formula & system & functional & remark & (+3/-1) thermodynamic transition level above the valence band edge [eV] & (+3/-1) thermodynamic transition level below the conduction band edge [eV] \\
\hline
anosovite-type Ta$_3$N$_5$ & Zr-for-Ta substitution (Zr$_{\mathrm{Ta}}$), 4c site, 6-fold coordinated by nitrogen, average site–N distance 2.08 Å & r2SCAN with HSE06 band edges & less sure for a partly filled d or f shell; this method missed its lab check & 0.66 & 1.61 \\